First-principles data

- α-cristobalite SiO2(101) surface with 4.9 single silanols/nm², etch step (*CH2)2(*O)SiF + HF(g) → (*CH2)2SiF2 + *OH (HF breaking the Si-O back bond; CH2 in place of two of the site's O neighbours), 1.63 nm² slab model: r²SCAN+rVV10 (remark: charges from the smooth valence density) total Bader charge of the atoms that came from the gas (at the transition state) -0.11 e, total Bader charge of the atoms that came from the gas (with the products adsorbed) -0.19 e
- A15 Zr3Au, structure optimized with r2SCAN: DFT (PBEsol) mean Fermi velocity 3.67 ×10⁵ m/s
- diamond-cubic Ge (Fd-3m), interstitial Al, with the pure elements as reservoirs: rev-vdW-DF2 with HSE06 band edges (remark: an unsure finite-size correction; a lower state may be missing; not checked against measurements) formation energy with Fermi level in mid gap 2.70 eV, most stable charge with Fermi level in mid gap 1 e
- H-passivated 4H-SiC(0001) with one H atom per top-layer Si, reaction Si-H* + MoO2Cl2 → Si-(MoO2Cl2·H)*, 10 Pa gas pressure, 0.98 nm² cell: transition-state theory on r²SCAN+rVV10 (remark: this method missed its lab check on sticking probabilities; on the hexagonally stacked one of this polytype's two terraces; the product can fall back, so it assumes a further step that takes 1 s) log10 of the net rate per site in s⁻¹, ignoring competing reactions (150 °C) -11.1, log10 of the net rate per site in s⁻¹, ignoring competing reactions (250 °C) -9.1, log10 of the net rate per site in s⁻¹, ignoring competing reactions (350 °C) -8.0, log10 of the net rate per site in s⁻¹, ignoring competing reactions (450 °C) -8.5
- gaseous ZnCp2⁻, doublet, rearranged, anion of: bis(cyclopentadienyl)zinc: ωB97X-D3(BJ) zero-point energy 4.471 eV
- NbAs (I4_1md), free-standing [110] nanowire (d = 1.29 nm), wire stoichiometry Nb18As18, 36 atoms in the 1D unit cell, temperature 300 K, axial current flow: PBEsol + non-self-consistent spin-orbit coupling on rescaled r²SCAN geometries (remark: not checked against measurements; partly reconstructed from the ideal cut; the k-mesh may miscount a channel) ballistic conductance 4.90 G₀, ballistic conductance per cross-sectional area 0.297 ×10¹⁵ S/m², ratio to the bulk's ballistic conductance per area 5.68, ratio to the bulk's conductivity (at the same constant relaxation time) 3.20
- gas-phase reaction Y(NEtMe)3 → Y(NEtMe)2 + NEtMe: a collision-limit estimate on CCSD(T)//PBE0-D3(BJ) (remark: not checked against measurements) log10 of an upper bound on the high-pressure rate constant in s⁻¹ (200 °C) -18.0, log10 of an upper bound on the high-pressure rate constant in s⁻¹ (300 °C) -11.2, log10 of an upper bound on the high-pressure rate constant in s⁻¹ (400 °C) -6.5
- 0.25 ML O(hcp)/Ru(0001) in the (2×2) phase, reaction Ru(EtCp)2 → C14H17Ru* + H* (by C-H scission, on the surface's metal atoms; Ru(EtCp)2 = bis(ethylcyclopentadienyl)ruthenium), slab cell with a surface area of 1.01 nm²: r²SCAN+rVV10 (remark: this method missed its lab check on barriers) transition-state energy (relative to the separated reactants) -1.10 eV
- alpha-Al2O3, Zr_Al, charge 0, spin 1/2, about C1 symmetry, nucleus: Al with 6 O at 1.84 to 1.97 Å, 3.57 Å from the atom with the most spin: r²SCAN on HSE06 geometries (remark: the sign means little, as η is near 1) quadrupole coupling eQVzz/h of ²⁷Al 2.42 MHz
- CoSi2 thermal ALD (Co(acac)2/purge/SiH3N(CH3)2/purge) on the Si-terminated (111) surface of CoSi2, doses: 10 Pa for 2 s then 100 Pa for 10 s, with 5 s purges, acac: acetylacetonate: a mean-field microkinetic model on r²SCAN+rVV10//rev-vdW-DF2 (worse than guessing on published processes) (remark: this model missed its lab check; growth from the precursor alone may be false; the model has no sink for the precursor's carbon, so any that stays limits growth; the precursor may be bound too weakly, as this method favours another spin; saturation is unsure, as dense layers rebuild the surface; no growth of CoSi2, with solid SiO2 favoured; that may be false, as this functional puts deposition too far uphill) net Co growth per cycle (100 °C) 0.00 atoms/nm², net Si growth per cycle (100 °C) 0.00 atoms/nm², net Co growth per cycle (400 °C) 0.00 atoms/nm², net Si growth per cycle (400 °C) 0.00 atoms/nm²
- a-InGaZnO4 model prepared by cooling at 3 K/ps, Zn atom (bonded to 4 O at 1.91 to 2.02 Å), defect-free, melt-quenched sample 4: DFT (r2SCAN) (remark: such values missed their lab check; a learned potential made the glass) quadrupole coupling C_Q of ⁶⁷Zn -17.8 MHz, field-gradient asymmetry η 0.64
- LuCuSn (P63/mmc), r2SCAN structure: LAK + Boltzmann transport with a constant mean free path (remark: the same calculation in r2SCAN missed its lab check; the mean Hall coefficient's sign depends on the scattering that is assumed) ordinary weak-field Hall coefficient at 295 K (negative if electron-like) (field along a) -0.833 ×10⁻¹⁰ m³/C, ordinary weak-field Hall coefficient at 295 K (negative if electron-like) (field along c) -1.14 ×10⁻¹⁰ m³/C, ordinary weak-field Hall coefficient at 295 K (negative if electron-like) (averaged over directions) -0.936 ×10⁻¹⁰ m³/C
- Re lattice-matched in-plane to an Cu(110) substrate: r²SCAN+rVV10 biaxial misfit strain (positive if stretched) (against fcc (110) at the same volume per atom) -8.2 %
- short-circuited W(110)/Hf0.5Zr0.5O2(001)/W(110) capacitor with a polar Pca2_1 film, up-polarized monodomain film of 8 cation planes, chemically ordered, abrupt contacts, mismatch taken up by straining the bcc W, cubic fluorite as the zero of P, top contact with a complete Y layer replacing the outermost cations and 1/2 O missing per cation replaced: r²SCAN+rVV10 (remark: not checked against measurements) shift of the top interface's electron barrier from the stoichiometric interface's -0.89 eV
- CCCHCHCC adsorbed on Al/Ir-terminated IrAl(110): r²SCAN+rVV10//rev-vdW-DF2 (remark: the same calculation in rev-vdW-DF2 missed its lab check) formation energy (against CH4(g) and H2(g)) 9.10 eV
- structural model 2 of SiO2 on (001)-oriented Si, Si atom (bonded to 3 O at 1.60 to 1.65 Å and 1 Si at 2.37 Å; bonded to the added O; 0.6 Å into the Si from the interface) at a regular Si-Si bond with added H and OH (charge 0; 0.6 Å into the Si from the interface) in a stack: r²SCAN ΔSCF on HSE06 geometries (remark: atoms' shifts narrowly missed their lab check; one small model of the interface; the frozen core made Si's shifts 12% too large in test molecules) core-level Si 2p binding-energy shift (relative to the mean line inside the Si without the defect) 2.39 eV
- VIr3 (Pm-3m): r²SCAN with spin–orbit coupling + Boltzmann transport (remark: the same calculation in r2SCAN missed its lab check) phonon-limited resistivity at 295 K 12.5 μΩ cm, phonon-limited resistivity at 373 K 16.2 μΩ cm, phonon-limited resistivity at 673 K 30.6 μΩ cm
- gas-phase reaction SeH(SiMe3) → SeH + SiMe3: PBE0-D3(BJ) Se-Si distance to the leaving ligand in the reactant 2.299 Å, total Wiberg-Mayer bond order to the leaving ligand 0.93, relaxed force constant of the bond that breaks 186 N/m, Bader charge on the leaving ligand in the reactant 0.66 e, electronic dissociation energy to unrelaxed fragments 356 kJ/mol
- bare monoclinic ZrO2(-111), C atom (bonded to 3 H and C) of intact adsorbed acetic acid, coverage 0.75 per nm²: HSE06 ΔSCF on r²SCAN+rVV10 geometries (remark: not checked against measurements; at best metastable, as a reacted form is lower) core-level C 1s binding-energy shift (relative to C bonded to 3 H and C in gaseous AcOH) -1.34 eV
- bare (010) surface of NiSi (space group Pnma, b < a and b < c), C atom (bonded to 3 H and Ga; one of 2 alike) of intact adsorbed GaMe3, coverage 0.89 × 10¹⁴ cm⁻²: r²SCAN+rVV10 (remark: the thin slab distorts; the surface is metastable, as it has a lower form; at best metastable, as a reacted form is lower) bond length C-H 1.09 Å, bond length C-Ga 1.98 Å, height above the adsorbate-free surface's top heavy atom 3.1 Å
- polar orthorhombic ZrO2 whose cation sites are 6.25% Al and 3.12% Ge, with 1.56% of the O sites vacant to compensate, fully relaxed (zero stress), one Zr29Al2GeO63 SQS realization, single ferroelectric domain, Voigt axes 1 ∥ long lattice vector and 3 ∥ P counted from fluorite: DFT (PBEsol) (remark: not checked against measurements; the polar phase is strongly distorted) piezoelectric constant d33 -2.8 pm/V, piezoelectric constant d31 -4.9 pm/V, piezoelectric constant d32 -5.7 pm/V, piezoelectric constant d15 -8.7 pm/V, piezoelectric constant d24 17.2 pm/V, piezoelectric constant d33,f of a clamped film (along c) -5.99 pm/V
- polar o-HfO2 with 6.25% of the cations replaced by Be and 3.12% of the O sites left vacant as compensation, unstressed, disorder represented by a single Hf30Be2O62 quasirandom cell: DFT (PBEsol) (remark: not checked against measurements) mean optical permittivity 4.95
- NaCl (Fm-3m), cleavage fracture on (210) planes, cleavage across an interplanar gap of 1.25 Å, exposing Na and Cl atoms on each side: DFT (r2SCAN) rigid separation energy (at a rigid opening of 0.15 Å) 0.020 J/m², rigid separation energy (at a rigid opening of 0.3 Å) 0.065 J/m², rigid separation energy (at a rigid opening of 0.45 Å) 0.123 J/m², rigid separation energy (at a rigid opening of 0.56 Å) 0.168 J/m², rigid separation energy (at a rigid opening of 0.6 Å) 0.185 J/m², rigid separation energy (at a rigid opening of 0.8 Å) 0.268 J/m²
- wet chemical oxidation of the Si-Ge bond in SiGe (cluster model SiF3-GeH3) by HO2⁻ in water, 3 additional explicit water molecules, 1 M etchant, stepwise oxidation: B3LYP-D4/C-PCM (remark: this method missed its lab check; ωB97M-V's barriers for Ge and SiGe are far above those from measured etch rates) Gibbs energy rise at 25 °C (between the two points that set ωB97M-V's barrier) 23.8 kJ/mol